DFT results

Crystal & Space group & System & Method & Remark & Result \\
\hline
tetragonal Sc4SiSe3 & I4/mmm, tetragonal & (100) facet, d_slab = 13.5 Å & BEEF-vdW & - & electronic DOS in a window of about ±0.2 eV centered on the Fermi energy 0.495 states/eV per atom \\
triclinic TaW4S8Se2 & P1, triclinic & - & r2SCAN & doubtful: the average over energy may be far from the value at the Fermi level itself, and can even change the other way & electronic DOS in a window of about ±0.4 eV centered on the Fermi energy 0.225 states/eV per atom \\